DFT results

With TASK, we obtain for trigonal Mn2HfCa3O9 (P-3m1) (constrained to the Sr3HfMn2O9 lattice) a hole effective mass (harmonic mean over directions) of 1.340 mₑ and a highest spin magnetic moment among all atomic sites of 2.995 μ_B. With SevenNet-0 (machine-learned potential), we obtain for tetragonal Ni5Fe2Cr (I4/mmm) a ΔHf of -0.03 eV per atom.